Computed values

- MoSi2 (space group I4/mmm), interstitial Mo, in an open site, not as a dumbbell, lowest such form found: r2SCAN + dilute-defect thermodynamics (remark: not checked against measurements; may not be converged with the cell's size) effective formation energy at 300 °C in the stoichiometric crystal 10.11 eV, effective defect formation energy E_f,eff from the local Arrhenius slope of concentration at 300 °C, off-stoichiometric with 0.2 at.% excess Mo 6.57 eV, effective defect formation energy E_f,eff from the local Arrhenius slope of concentration at 300 °C, off-stoichiometric with 0.2 at.% excess Si 12.50 eV
- Mo3Al8 (space group #12), Mo_Al antisite paired with an Al interstitial, lowest such form found, cell with β = 101°: PBEsol + dilute-defect thermodynamics (remark: not checked against measurements) effective formation energy at 300 °C in the stoichiometric crystal 5.31 eV, effective defect formation energy E_f,eff from the local Arrhenius slope of concentration at 300 °C, off-stoichiometric with 0.2 at.% excess Al 6.65 eV, effective defect formation energy E_f,eff from the local Arrhenius slope of concentration at 300 °C, off-stoichiometric with 0.2 at.% excess Mo 4.07 eV